Simulation summary

| compound | case | method | remark | average bond length around O [Å] | smallest first-neighbour distance around oxygen [Å] | max. O NN distance [Å] | O off-centering distance [Å] | mean NN distance d<sub>NN</sub> of the replaced atom (undoped host) [Å] |
|---|---|---|---|---|---|---|---|---|
| O-substituted InN (P63mc, N-site dopant fraction 2.78%, dopant density 8.9×10²⁰ cm⁻³) | periodic doping, neutral charge state, lattice vectors held at pristine r2SCAN values, 3m symmetry at the dopant | r2SCAN | not checked against measurements | 2.232 | 2.229 | 2.239 | 0.01 | 2.163 |